Relaxed structures from a DFT study of Au on Ga's site at the As core of the 30° Shockley partial in GaAs (F-43m)

They can include metastable forms and reference structures, such as a clean host or a free molecule. Learned potentials proposed many of the starting structures, and made any amorphous part.

The defect in the dipole's cell (As288AuGa287), relaxed in r2SCAN:
576
Lattice="21.4436 -19.6645 0.9696 20.3312 19.6645 -0.8532 0 0 16.0337" pbc="T T T"
As 12.494 9.412 -0.373
Ga 28.728 10.238 -0.279
As 17.2 6.136 -0.196
As 24.154 6.125 -0.155
Ga 19.52 6.944 -0.158
Ga 26.46 6.942 -0.205
As 19.491 9.396 -0.169
As 26.431 9.396 -0.206
Ga 14.83 10.215 -0.243
Ga 21.807 10.21 -0.159
As 14.856 12.676 -0.212
Ga 24.22 3.672 -0.102
As 21.807 12.663 -0.121
Ga 17.188 13.487 -0.136
Ga 24.117 13.482 -0.145
As 24.139 15.935 -0.068
As 17.251 15.943 -0.047
Ga 19.582 16.777 -0.018
Ga 26.863 -2.858 0.232
As 13.024 -0.376 0.172
Ga 12.987 -2.843 0.344
As 31.643 -3.586 0.39
Ga 10.733 -6.264 0.497
Ga 31.623 -6.068 0.488
As 10.764 -3.845 0.521
As 8.4 -6.99 0.609
Ga 6.101 -2.89 0.733
Ga 33.999 -2.808 0.857
As 6.119 -0.419 0.854
Ga 3.885 0.446 0.963
As 41.221 -0.424 1.1
Ga 38.932 0.411 1.162
As 4.208 2.887 1.2
As 34.161 -0.365 1.28
Ga 6.57 3.687 1.262
As 6.631 6.145 1.359
As 11.367 2.85 1.535
Ga 34.488 3.749 1.507
As 34.526 6.192 1.541
Ga 8.977 6.926 1.539
Ga 11.326 10.25 1.606
As 32.189 2.997 1.675
Ga 13.715 3.634 1.748
As 13.678 6.113 1.699
Ga 29.909 7 1.675
As 29.893 9.441 1.701
Ga 27.68 3.68 1.848
As 27.623 6.137 1.79
Ga 16.012 6.932 1.792
Ga 22.994 6.937 1.849
As 15.995 9.394 1.775
As 22.963 9.391 1.841
Ga 18.323 10.207 1.833
Ga 25.274 10.207 1.807
As 25.267 12.66 1.841
As 9.575 -0.536 1.891
As 18.433 2.854 1.898
As 25.384 2.856 1.906
Ga 20.744 3.669 1.913
As 20.681 6.123 1.855
As 18.337 12.665 1.872
Ga 20.658 13.485 1.894
As 23.224 -0.42 2.043
As 30.044 -0.408 1.952
Ga 25.523 0.403 2.005
As 20.707 15.942 1.979
Ga 23.023 16.775 1.964
As 16.291 -0.418 2.102
Ga 18.583 0.404 2.065
As 18.726 -16.789 2.21
Ga 21.038 -15.958 2.176
As 21.047 -3.686 2.19
Ga 16.419 -2.868 2.225
Ga 23.359 -2.871 2.189
As 21.105 -13.503 2.253
Ga 16.498 -12.669 2.316
Ga 23.425 -12.684 2.258
As 16.504 -10.219 2.343
As 23.449 -10.228 2.288
Ga 18.813 -9.405 2.295
Ga 25.774 -9.414 2.327
As 18.792 -6.953 2.28
As 25.768 -6.957 2.302
Ga 21.104 -6.138 2.258
As 14.126 -3.7 2.333
As 28.053 -3.679 2.28
Ga 30.373 -2.822 2.317
Au 11.84 0.512 2.264
Ga 14.162 -6.154 2.365
Ga 28.093 -6.136 2.372
Ga 32.169 0.656 2.377
As 30.447 -10.259 2.473
Ga 11.877 -9.434 2.476
As 11.865 -6.989 2.511
As 32.792 -6.936 2.528
Ga 9.565 -2.947 2.453
Ga 7.24 -6.186 2.626
As 7.258 -3.738 2.686
Ga 35.134 -6.152 2.751
As 35.189 -3.693 2.84
Ga 7.446 0.393 2.764
Ga 37.545 -2.891 2.935
As 2.827 -0.424 2.979
Ga 0.544 0.419 3.039
As 37.787 -0.437 3.148
Ga 35.505 0.367 3.245
As 7.763 2.813 3.253
As 35.614 2.857 3.462
Ga 10.155 3.523 3.543
As 10.162 6.041 3.563
Ga 33.378 6.992 3.566
As 12.491 9.393 3.635
Ga 31.083 3.848 3.69
As 31.05 6.264 3.683
Ga 12.485 6.912 3.68
Ga 28.736 10.225 3.725
As 14.902 2.825 3.813
As 28.841 2.862 3.84
As 17.183 6.113 3.814
Ga 26.464 6.948 3.8
As 19.487 9.387 3.839
As 26.432 9.4 3.8
Ga 14.823 10.211 3.768
Ga 21.805 10.206 3.849
As 14.844 12.677 3.799
As 21.917 2.852 3.926
Ga 17.23 3.654 3.876
Ga 24.219 3.67 3.904
As 24.159 6.124 3.851
Ga 19.506 6.93 3.85
As 21.815 12.664 3.885
Ga 17.177 13.484 3.878
Ga 24.129 13.486 3.862
As 24.176 15.944 3.938
Ga 22.067 0.402 4.038
Ga 28.915 0.38 3.977
As 17.231 15.941 3.973
Ga 19.559 16.773 3.997
As 19.775 -0.42 4.061
As 26.63 -0.422 4.053
Ga 15.05 0.375 4.075
As 22.177 -16.783 4.174
Ga 17.575 -15.964 4.232
Ga 24.505 -15.952 4.182
As 17.585 -3.693 4.226
As 24.533 -3.692 4.217
Ga 19.885 -2.871 4.187
Ga 26.85 -2.867 4.249
As 17.638 -13.505 4.303
As 24.58 -13.497 4.266
Ga 19.949 -12.684 4.266
Ga 26.913 -12.685 4.324
As 19.965 -10.227 4.296
As 26.949 -10.224 4.345
Ga 22.282 -9.411 4.289
As 22.267 -6.956 4.272
Ga 17.635 -6.144 4.288
Ga 24.587 -6.145 4.292
As 12.776 -0.556 4.269
As 13.05 -10.236 4.447
Ga 15.351 -9.413 4.359
As 15.332 -6.966 4.355
As 29.298 -6.935 4.401
As 31.66 -3.585 4.395
Ga 12.983 -2.963 4.38
Ga 29.283 -9.41 4.45
Ga 10.673 -6.144 4.506
Ga 31.629 -6.069 4.494
As 10.645 -3.667 4.527
As 8.384 -6.991 4.615
Ga 6.164 -2.903 4.736
As 6.387 -0.441 4.84
Ga 34.039 -2.846 4.851
Ga 32.256 0.651 4.86
Ga 4.073 0.416 4.951
As 41.148 -0.426 5.132
Ga 38.861 0.414 5.205
As 4.238 2.874 5.2
As 34.378 -0.432 5.276
Ga 6.587 3.677 5.253
As 6.641 6.137 5.357
Ga 34.509 3.754 5.487
As 34.533 6.196 5.55
Ga 8.987 6.909 5.535
As 32.227 2.976 5.639
Ga 11.327 10.247 5.613
As 11.378 2.739 5.669
As 13.67 6.095 5.715
Ga 29.901 7.006 5.713
As 29.888 9.442 5.721
Ga 13.707 3.626 5.785
Ga 27.67 3.683 5.826
As 27.616 6.139 5.799
Ga 16.001 6.924 5.8
As 15.994 9.386 5.781
As 22.958 9.384 5.849
Ga 18.321 10.202 5.84
Ga 25.268 10.196 5.817
As 30.245 -0.352 5.945
As 18.43 2.849 5.9
As 25.375 2.855 5.915
Ga 20.742 3.666 5.917
As 20.678 6.119 5.861
Ga 22.991 6.932 5.854
As 25.256 12.646 5.855
As 18.34 12.66 5.876
Ga 20.661 13.483 5.897
Ga 18.603 0.401 6.04
Ga 25.486 0.402 6.043
As 20.714 15.94 5.977
Ga 23.03 16.779 5.959
As 16.315 -0.432 6.061
As 23.197 -0.424 6.071
As 18.711 -16.787 6.224
Ga 21.027 -15.956 6.188
As 21.045 -3.688 6.207
Ga 16.425 -2.88 6.225
Ga 23.355 -2.874 6.202
As 21.099 -13.5 6.263
Ga 16.503 -12.666 6.323
Ga 23.419 -12.676 6.269
As 23.449 -10.221 6.297
Ga 18.812 -9.406 6.308
Ga 25.776 -9.407 6.337
As 18.79 -6.954 6.296
As 25.776 -6.949 6.31
Ga 21.101 -6.14 6.271
As 28.077 -3.661 6.283
Ga 30.402 -2.786 6.315
Ga 11.633 0.336 6.277
As 16.504 -10.217 6.358
Ga 14.176 -6.198 6.381
Ga 28.105 -6.123 6.378
As 14.151 -3.76 6.351
As 30.452 -10.272 6.472
Ga 11.876 -9.446 6.454
As 11.867 -7.007 6.456
As 32.789 -6.939 6.537
Ga 7.228 -6.213 6.645
Ga 9.529 -3.015 6.648
As 7.226 -3.774 6.728
Ga 35.129 -6.152 6.771
As 35.173 -3.691 6.875
As 2.858 -0.419 6.924
Ga 37.524 -2.88 6.957
Ga 0.572 0.42 6.998
Ga 7.348 0.43 6.955
As 37.703 -0.419 7.204
As 9.515 -0.62 7.275
Ga 35.409 0.444 7.336
As 7.752 2.851 7.277
As 35.596 2.903 7.484
Ga 10.15 3.584 7.587
As 10.154 6.068 7.582
Ga 33.37 6.996 7.575
As 12.493 9.4 7.644
Ga 31.085 3.73 7.676
As 31.069 6.183 7.682
Ga 12.486 6.924 7.689
Ga 28.722 10.225 7.738
As 14.942 2.842 7.828
As 28.814 2.885 7.837
As 17.192 6.126 7.821
Ga 26.456 6.936 7.812
As 19.487 9.391 7.848
As 26.426 9.388 7.811
Ga 14.827 10.21 7.774
As 14.854 12.672 7.805
Ga 29.003 0.441 7.909
As 21.911 2.85 7.936
Ga 17.255 3.674 7.884
Ga 24.217 3.669 7.914
As 24.15 6.121 7.861
Ga 19.512 6.937 7.858
Ga 21.804 10.205 7.858
As 21.805 12.66 7.895
Ga 17.186 13.485 7.882
Ga 24.115 13.477 7.872
As 24.138 15.931 7.948
As 26.705 -0.41 8.027
As 17.25 15.941 7.97
Ga 19.581 16.776 8
As 19.732 -0.419 8.081
Ga 15.217 0.404 8.062
Ga 22.032 0.399 8.058
As 22.186 -16.784 8.173
Ga 17.574 -15.958 8.25
Ga 24.515 -15.955 8.179
As 17.573 -3.691 8.243
As 24.544 -3.685 8.223
Ga 19.875 -2.87 8.2
Ga 26.863 -2.858 8.248
As 12.975 -0.469 8.185
As 17.636 -13.5 8.316
As 24.584 -13.5 8.265
Ga 19.947 -12.682 8.277
Ga 26.919 -12.695 8.326
As 19.968 -10.227 8.306
As 26.95 -10.231 8.35
Ga 22.284 -9.409 8.299
As 22.273 -6.954 8.28
Ga 17.625 -6.144 8.302
Ga 24.593 -6.139 8.298
Ga 12.994 -2.927 8.339
Ga 15.342 -9.423 8.379
As 15.324 -6.977 8.385
As 29.296 -6.942 8.407
As 31.643 -3.588 8.406
As 13.028 -10.22 8.46
Ga 29.285 -9.419 8.453
Ga 10.732 -6.305 8.506
Ga 31.623 -6.071 8.503
As 10.759 -3.897 8.521
As 8.393 -7.006 8.624
Ga 6.102 -2.901 8.748
Ga 33.998 -2.809 8.874
As 6.138 -0.427 8.886
Ga 3.9 0.442 8.987
As 41.218 -0.425 9.121
Ga 38.931 0.411 9.18
As 4.215 2.885 9.216
As 34.16 -0.366 9.296
Ga 6.579 3.685 9.274
As 6.633 6.144 9.375
Ga 34.486 3.75 9.526
As 34.524 6.192 9.561
Ga 8.981 6.923 9.55
Ga 11.327 10.251 9.621
As 11.424 2.803 9.669
As 32.188 2.997 9.693
As 13.687 6.126 9.721
Ga 29.908 6.999 9.693
As 29.892 9.439 9.719
As 9.581 -0.623 9.798
Ga 13.74 3.667 9.792
As 27.622 6.136 9.807
Ga 16.015 6.941 9.81
As 16 9.399 9.792
Ga 18.326 10.211 9.85
Ga 25.271 10.203 9.824
As 18.432 2.855 9.914
As 25.384 2.856 9.921
Ga 20.745 3.669 9.929
Ga 27.68 3.68 9.864
As 20.679 6.122 9.871
Ga 22.992 6.936 9.866
As 22.962 9.389 9.858
As 18.34 12.668 9.888
As 25.264 12.654 9.857
Ga 20.66 13.487 9.911
As 30.044 -0.408 9.968
Ga 25.527 0.403 10.02
As 20.711 15.942 9.996
Ga 23.028 16.775 9.981
As 16.282 -0.417 10.126
As 23.229 -0.421 10.057
Ga 11.767 0.395 10.109
Ga 18.58 0.407 10.081
As 18.725 -16.789 10.227
Ga 21.036 -15.958 10.192
As 21.051 -3.688 10.211
Ga 16.414 -2.869 10.243
Ga 23.362 -2.871 10.207
As 21.103 -13.503 10.269
Ga 16.497 -12.671 10.339
Ga 23.423 -12.684 10.274
As 23.449 -10.228 10.304
Ga 18.813 -9.407 10.315
Ga 25.773 -9.413 10.342
As 18.794 -6.956 10.301
As 25.768 -6.957 10.318
Ga 21.106 -6.14 10.277
As 28.054 -3.679 10.294
Ga 30.374 -2.822 10.332
As 16.504 -10.222 10.371
Ga 14.158 -6.157 10.392
Ga 28.093 -6.135 10.384
As 14.122 -3.704 10.359
Ga 32.169 0.656 10.394
As 30.449 -10.263 10.485
Ga 11.876 -9.434 10.497
As 11.861 -6.992 10.535
As 32.793 -6.936 10.543
Ga 9.56 -3.007 10.453
Ga 7.235 -6.198 10.643
As 7.253 -3.754 10.7
Ga 35.135 -6.152 10.767
Ga 7.491 0.414 10.772
As 35.189 -3.693 10.856
Ga 37.545 -2.891 10.952
As 2.832 -0.424 10.998
Ga 0.548 0.42 11.055
As 37.785 -0.437 11.165
Ga 35.503 0.366 11.262
As 7.79 2.831 11.268
As 35.613 2.856 11.479
Ga 10.168 3.586 11.593
As 10.16 6.074 11.587
Ga 33.377 6.996 11.586
Ga 31.083 3.85 11.708
As 31.05 6.265 11.701
Ga 12.49 6.93 11.697
As 12.494 9.406 11.653
Ga 28.738 10.232 11.743
As 14.927 2.854 11.843
As 17.191 6.125 11.832
Ga 26.466 6.952 11.817
As 26.435 9.404 11.818
Ga 14.826 10.219 11.784
As 14.847 12.682 11.816
As 21.922 2.855 11.942
As 28.841 2.862 11.857
Ga 17.254 3.67 11.899
Ga 24.223 3.673 11.92
As 24.162 6.127 11.868
Ga 19.513 6.938 11.868
As 19.491 9.394 11.856
Ga 21.809 10.211 11.866
As 21.819 12.668 11.902
Ga 17.179 13.488 11.895
Ga 24.133 13.49 11.879
Ga 22.075 0.404 12.05
Ga 28.915 0.381 11.993
As 17.233 15.943 11.99
As 24.185 15.949 11.954
Ga 19.562 16.774 12.013
As 19.786 -0.418 12.067
As 26.631 -0.423 12.069
Ga 15.058 0.41 12.098
As 22.178 -16.783 12.189
Ga 24.506 -15.952 12.195
As 17.584 -3.692 12.242
As 24.535 -3.692 12.234
Ga 19.885 -2.869 12.204
As 12.732 -0.422 12.238
Ga 17.574 -15.965 12.25
As 17.639 -13.507 12.323
As 24.58 -13.497 12.28
Ga 19.949 -12.684 12.283
Ga 26.911 -12.682 12.336
As 19.967 -10.228 12.314
Ga 22.283 -9.411 12.306
As 22.27 -6.957 12.289
Ga 17.635 -6.142 12.306
Ga 24.589 -6.145 12.308
Ga 12.942 -2.868 12.347
Ga 26.852 -2.867 12.265
As 26.948 -10.221 12.358
Ga 15.347 -9.405 12.385
As 15.327 -6.952 12.384
As 29.298 -6.929 12.414
As 31.66 -3.583 12.411
As 13.048 -10.231 12.471
Ga 29.281 -9.4 12.457
Ga 10.671 -6.121 12.527
Ga 31.629 -6.066 12.508
As 8.387 -6.984 12.633
As 10.636 -3.64 12.554
Ga 6.175 -2.897 12.753
As 6.422 -0.434 12.848
Ga 34.039 -2.845 12.867
Ga 32.254 0.651 12.877
Ga 4.093 0.417 12.96
As 41.146 -0.426 13.145
Ga 38.861 0.414 13.22
As 4.238 2.876 13.212
As 34.377 -0.432 13.293
Ga 6.581 3.684 13.263
As 6.64 6.146 13.367
Ga 34.508 3.754 13.504
Ga 8.975 6.953 13.538
As 34.534 6.196 13.567
Ga 11.327 10.258 13.627
As 11.377 2.793 13.695
As 32.227 2.977 13.656
As 13.677 6.116 13.732
Ga 29.904 7.012 13.731
As 29.891 9.451 13.739
Ga 13.719 3.651 13.81
Ga 27.672 3.686 13.843
As 27.619 6.143 13.816
Ga 16.009 6.936 13.819
As 15.998 9.395 13.798
Ga 25.273 10.205 13.833
As 18.447 2.859 13.919
As 25.377 2.857 13.932
Ga 20.755 3.674 13.935
As 20.686 6.126 13.878
Ga 22.997 6.939 13.871
As 22.964 9.391 13.866
Ga 18.325 10.208 13.856
As 18.343 12.664 13.892
As 25.264 12.655 13.873
Ga 20.664 13.487 13.914
As 16.343 -0.422 14.046
As 30.243 -0.351 13.963
Ga 18.622 0.411 14.042
As 20.718 15.943 13.993
Ga 23.034 16.782 13.974
As 23.199 -0.422 14.087
Ga 25.487 0.403 14.06
As 18.712 -16.788 14.24
Ga 21.028 -15.956 14.204
As 21.046 -3.687 14.223
Ga 16.415 -2.87 14.234
Ga 23.356 -2.872 14.218
As 21.1 -13.501 14.279
Ga 16.503 -12.666 14.341
Ga 23.42 -12.676 14.285
As 23.451 -10.221 14.313
Ga 18.815 -9.404 14.324
As 18.792 -6.953 14.312
As 25.777 -6.948 14.327
Ga 21.103 -6.139 14.288
As 14.113 -3.675 14.344
As 28.077 -3.66 14.301
Ga 30.402 -2.785 14.331
Ga 11.652 0.409 14.34
As 16.506 -10.215 14.375
Ga 25.777 -9.406 14.353
Ga 14.158 -6.138 14.39
Ga 28.105 -6.122 14.394
As 30.446 -10.242 14.486
Ga 11.876 -9.426 14.474
As 11.863 -6.98 14.479
As 32.79 -6.93 14.555
Ga 7.235 -6.197 14.663
As 7.236 -3.757 14.75
Ga 9.528 -2.952 14.687
Ga 35.13 -6.148 14.787
As 35.175 -3.688 14.892
As 2.859 -0.415 14.928
Ga 37.525 -2.879 14.973
Ga 0.573 0.422 15.007
Ga 7.368 0.439 14.977
As 37.704 -0.419 15.221
As 7.734 2.871 15.286
As 9.536 -0.569 15.356
Ga 35.409 0.443 15.352
As 35.597 2.902 15.5
Ga 10.105 3.663 15.567
As 10.141 6.128 15.579
Ga 33.371 6.998 15.59
Ga 31.085 3.731 15.693
As 31.07 6.185 15.698
Ga 12.487 6.937 15.703
As 14.963 2.85 15.836
Ga 29.002 0.441 15.927
As 28.814 2.887 15.855
Ga 17.269 3.686 15.901
As 26.703 -0.41 16.046
Ga 15.259 0.409 16.049
As 21.916 2.852 15.955
As 19.733 -0.415 16.093
Ga 22.032 0.4 16.074
As 22.186 -16.783 16.188
Ga 24.514 -15.954 16.195
As 24.544 -3.684 16.24
Ga 19.871 -2.866 16.211
Ga 17.576 -15.959 16.265
As 17.638 -13.501 16.332
As 24.585 -13.499 16.281
Ga 19.949 -12.682 16.294
Ga 26.919 -12.693 16.34
As 19.971 -10.226 16.322
Ga 22.286 -9.408 16.316
As 22.274 -6.954 16.297
Ga 17.624 -6.138 16.314
Ga 24.594 -6.139 16.315
As 17.568 -3.686 16.251
As 26.95 -10.229 16.367
Ga 15.339 -9.409 16.386
As 15.317 -6.955 16.383
As 29.294 -6.936 16.428
As 13.029 -10.215 16.473
Ga 29.282 -9.411 16.472
